Rh2LaCa (space group Fm-3m)
functional: DFT-r2SCAN
Im ε_inter at ħω = 3 eV: 9.8
Im ε_inter at ħω = 5 eV: 8.0

AlPt6Cr (space group P4/mmm)
functional: DFT-r2SCAN
Im ε_inter at ħω = 3 eV: 16
Im ε_inter at ħω = 5 eV: 6.5

Al4Ag3MgCa2 (space group P-4m2)
functional: DFT-r2SCAN
Im ε_inter at ħω = 0.5 eV: 72
Im ε_inter at ħω = 0.75 eV: 29
Im ε_inter at ħω = 1 eV: 16
Im ε_inter at ħω = 1.25 eV: 14
Im ε_inter at ħω = 1.5 eV: 12
Im ε_inter at ħω = 2 eV: 8.1

AlMg2 (space group P-62m)
functional: DFT-r2SCAN
Im ε_inter at ħω = 0.5 eV: 76
Im ε_inter at ħω = 0.75 eV: 55
Im ε_inter at ħω = 1 eV: 45
Im ε_inter at ħω = 1.25 eV: 58
Im ε_inter at ħω = 1.5 eV: 58
Im ε_inter at ħω = 2 eV: 24

AgLa4Se2S (space group P2/m)
functional: r2SCAN+rVV10
Im ε_inter at ħω = 0.5 eV: 42
Im ε_inter at ħω = 0.75 eV: 31
Im ε_inter at ħω = 1 eV: 30
Im ε_inter at ħω = 1.25 eV: 20
Im ε_inter at ħω = 1.5 eV: 12
Im ε_inter at ħω = 2 eV: 3.6

Y6P3TeS2 (space group C2/m)
functional: DFT-r2SCAN
Im ε_inter at ħω = 3 eV: 5.6
Im ε_inter at ħω = 5 eV: 8.1

Sr3Pd8In (space group R3m)
functional: DFT-r2SCAN
Im ε_inter at ħω = 3 eV: 9.9
Im ε_inter at ħω = 5 eV: 6.5

Cu7Co (space group Fm-3m)
functional: DFT-r2SCAN
Im ε_inter at ħω = 0.5 eV: 151
Im ε_inter at ħω = 0.75 eV: 70
Im ε_inter at ħω = 1 eV: 36
Im ε_inter at ħω = 1.25 eV: 30
Im ε_inter at ħω = 1.5 eV: 18
Im ε_inter at ħω = 2 eV: 12

TiNbGe (space group I4/mmm)
functional: DFT-r2SCAN
Im ε_inter at ħω = 0.5 eV: 58
Im ε_inter at ħω = 0.75 eV: 51
Im ε_inter at ħω = 1 eV: 40
Im ε_inter at ħω = 1.25 eV: 32
Im ε_inter at ħω = 1.5 eV: 32
Im ε_inter at ħω = 2 eV: 20

Pd3CuAu12 (space group P4/mmm)
functional: DFT-r2SCAN
Im ε_inter at ħω = 3 eV: 10
Im ε_inter at ħω = 5 eV: 5.1

Y3AlSi3 (space group Cmcm)
functional: DFT-r2SCAN
Im ε_inter at ħω = 0.5 eV: 39
Im ε_inter at ħω = 0.75 eV: 17
Im ε_inter at ħω = 1 eV: 14
Im ε_inter at ħω = 1.25 eV: 17
Im ε_inter at ħω = 1.5 eV: 23
Im ε_inter at ħω = 2 eV: 18

PtCuCl5 (space group C2/c)
functional: r2SCAN+U+rVV10
Im ε_inter at ħω = 3 eV: 5.3
Im ε_inter at ħω = 5 eV: 1.6

Ga3Ir2NiZr3 (space group P-62m)
functional: DFT-r2SCAN
Im ε_inter at ħω = 0.5 eV: 39
Im ε_inter at ħω = 0.75 eV: 24
Im ε_inter at ħω = 1 eV: 26
Im ε_inter at ħω = 1.25 eV: 35
Im ε_inter at ħω = 1.5 eV: 31
Im ε_inter at ħω = 2 eV: 23

Pd2Cu3Ga8 (space group Cmmm)
functional: DFT-r2SCAN
Im ε_inter at ħω = 3 eV: 13
Im ε_inter at ħω = 5 eV: 5.9

MgPd4Ga3 (space group R3)
functional: DFT-r2SCAN
Im ε_inter at ħω = 0.5 eV: 71
Im ε_inter at ħω = 0.75 eV: 42
Im ε_inter at ħω = 1 eV: 22
Im ε_inter at ħω = 1.25 eV: 18
Im ε_inter at ħω = 1.5 eV: 18
Im ε_inter at ħω = 2 eV: 19

Y3SnSe2 (space group Immm)
functional: r2SCAN+rVV10
Im ε_inter at ħω = 3 eV: 8.9
Im ε_inter at ħω = 5 eV: 6.8

La6Sb3P2Se (space group C2/m)
functional: r2SCAN+rVV10
Im ε_inter at ħω = 3 eV: 9.7
Im ε_inter at ħω = 5 eV: 7.6

ZrGe (space group Fm-3m)
functional: DFT-r2SCAN
Im ε_inter at ħω = 0.5 eV: 45
Im ε_inter at ħω = 0.75 eV: 34
Im ε_inter at ħω = 1 eV: 28
Im ε_inter at ħω = 1.25 eV: 25
Im ε_inter at ħω = 1.5 eV: 23
Im ε_inter at ħω = 2 eV: 20

TiBiS2 (space group P2/c)
functional: DFT-r2SCAN
Im ε_inter at ħω = 0.5 eV: 28
Im ε_inter at ħω = 0.75 eV: 38
Im ε_inter at ħω = 1 eV: 20
Im ε_inter at ħω = 1.25 eV: 10
Im ε_inter at ħω = 1.5 eV: 9.4
Im ε_inter at ħω = 2 eV: 9.4

CuNiBaSi (space group P-3m1)
functional: DFT-r2SCAN
Im ε_inter at ħω = 3 eV: 7.1
Im ε_inter at ħω = 5 eV: 5.2

AlAg2CaS4 (space group I-42m)
functional: DFT-r2SCAN
Im ε_inter at ħω = 0.5 eV: 2.8
Im ε_inter at ħω = 0.75 eV: 6.7
Im ε_inter at ħω = 1 eV: 3.0
Im ε_inter at ħω = 1.25 eV: 1.4
Im ε_inter at ħω = 1.5 eV: 1.8
Im ε_inter at ħω = 2 eV: 1.1

Sr2PdPtBi4 (space group Amm2)
functional: r2SCAN+rVV10
Im ε_inter at ħω = 0.5 eV: 62
Im ε_inter at ħω = 0.75 eV: 42
Im ε_inter at ħω = 1 eV: 25
Im ε_inter at ħω = 1.25 eV: 21
Im ε_inter at ħω = 1.5 eV: 15
Im ε_inter at ħω = 2 eV: 12

BaAuInSn2 (space group I4mm)
functional: DFT-r2SCAN
Im ε_inter at ħω = 3 eV: 15
Im ε_inter at ħω = 5 eV: 5.1

half-Heusler PtMgSb (space group F-43m)
functional: DFT-r2SCAN
Im ε_inter at ħω = 0.5 eV: 4.0
Im ε_inter at ħω = 0.75 eV: 6.7
Im ε_inter at ħω = 1 eV: 19
Im ε_inter at ħω = 1.25 eV: 7.2
Im ε_inter at ħω = 1.5 eV: 4.2
Im ε_inter at ħω = 2 eV: 2.2

Ag4Mg3 (space group I4/mmm)
functional: DFT-r2SCAN
Im ε_inter at ħω = 3 eV: 6.7
Im ε_inter at ħω = 5 eV: 2.5

Sr2MgIn4Ga3 (space group P-4m2)
functional: DFT-r2SCAN
Im ε_inter at ħω = 0.5 eV: 35
Im ε_inter at ħω = 0.75 eV: 26
Im ε_inter at ħω = 1 eV: 25
Im ε_inter at ħω = 1.25 eV: 25
Im ε_inter at ħω = 1.5 eV: 28
Im ε_inter at ħω = 2 eV: 30

AlMg14Sb (space group Amm2)
functional: DFT-r2SCAN
Im ε_inter at ħω = 3 eV: 4.3
Im ε_inter at ħω = 5 eV: 0.97

Cu6GaGe (space group P-6m2)
functional: DFT-r2SCAN
Im ε_inter at ħω = 3 eV: 9.9
Im ε_inter at ħω = 5 eV: 8.4

AgHf6As2 (space group P-62m)
functional: DFT-r2SCAN
Im ε_inter at ħω = 0.5 eV: 36
Im ε_inter at ħω = 0.75 eV: 22
Im ε_inter at ħω = 1 eV: 21
Im ε_inter at ħω = 1.25 eV: 27
Im ε_inter at ħω = 1.5 eV: 29
Im ε_inter at ħω = 2 eV: 21

Ga4Pt3Ba (space group P4/mmm)
functional: DFT-r2SCAN
Im ε_inter at ħω = 0.5 eV: 72
Im ε_inter at ħω = 0.75 eV: 48
Im ε_inter at ħω = 1 eV: 29
Im ε_inter at ħω = 1.25 eV: 28
Im ε_inter at ħω = 1.5 eV: 21
Im ε_inter at ħω = 2 eV: 14

Ag2BrF2 (space group Immm)
functional: DFT-r2SCAN
Im ε_inter at ħω = 0.5 eV: 0.96
Im ε_inter at ħω = 0.75 eV: 3.5
Im ε_inter at ħω = 1 eV: 7.3
Im ε_inter at ħω = 1.25 eV: 5.0
Im ε_inter at ħω = 1.5 eV: 5.9
Im ε_inter at ħω = 2 eV: 1.6

Rh5Nb4Ti (space group P4/mmm)
functional: DFT-r2SCAN
Im ε_inter at ħω = 0.5 eV: 80
Im ε_inter at ħω = 0.75 eV: 40
Im ε_inter at ħω = 1 eV: 29
Im ε_inter at ħω = 1.25 eV: 26
Im ε_inter at ħω = 1.5 eV: 27
Im ε_inter at ħω = 2 eV: 34